DFT results

Crystal & Symmetry & Functional & Bulk modulus [GPa] \\
\hline
Cs2AuH2 & I4/mmm & r2SCAN+rVV10 & 9 \\
Bi14SnTcAs8S12 & P3m1 & DFT (r2SCAN) & 28 \\
Rh2AlSn & P4/mmm & DFT (r2SCAN) & 185 \\
antiperovskite Ca3BiN & Pm-3m & DFT (r2SCAN) & 59 \\
Cs7CaTe5F23 & P-1 & r2SCAN+rVV10 & 22 \\
Ca3La2Ge5 & Cmcm & DFT (r2SCAN) & 57 \\
CuAlTe2 & P-4m2 & DFT (r2SCAN) & 57 \\
Cs7KZr4Ti6Ge6O35Te & P1 & DFT (r2SCAN) & 52 \\
La3ScNi4 & Pmm2 & DFT (r2SCAN) & 59 \\
LiFeSb2O7 & C2221 & r2SCAN+U & 193 \\
NaTh2S3 & P6_3/mmc & DFT (r2SCAN) & 62 \\
Zr5Si2SbO & Cmcm & DFT (r2SCAN) & 148 \\
Zr7Nb2N9 & Fm-3m & DFT (r2SCAN) & 274 \\
NiSnO3 & R-3 & r2SCAN+U+rVV10 & 188 \\
LaAgTa2O7 & Imma & DFT (r2SCAN) & 178 \\
Cs12Ag5CuGeTa5Te5S19 & P1 & r2SCAN+rVV10 & 17 \\
LiCu2MgAlTe4 & Pnma & DFT (r2SCAN) & 43 \\
CoNi3Pt2 & P2/m & DFT (r2SCAN) & 216 \\
MgScAlSe4 & Imma & DFT (r2SCAN) & 69 \\
AcInO3 & Pnma & DFT (r2SCAN) & 151 \\
Y2HfN3 & R-3m & DFT (r2SCAN) & 203 \\
KWO3F & P-6 & DFT (r2SCAN) & 31 \\
Sr2Fe2GeO7 & P2_1 & r2SCAN+U & 85 \\
InO & I4/mmm & DFT (r2SCAN) & 96 \\
KTiW3Si8N16 & P-6m2 & DFT (r2SCAN) & 101 \\
La12Sn3TcO24 & R-3 & DFT (r2SCAN) & 118 \\
Cd2AlPaO6 & P21/c & DFT (r2SCAN) & 180 \\
TiNiZn2 & F-43m & DFT (r2SCAN) & 148 \\
NaHf8Cu4Si8As4Te2Se2Cl & I4/mmm & r2SCAN+rVV10 & 76 \\
PbHfGe4O12 & C2/m & r2SCAN+rVV10 & 223 \\
ordered Ge0.075Si0.925C & Cm & r2SCAN+rVV10 & 227 \\
InGeAsO6 & P-31c & r2SCAN+rVV10 & 203 \\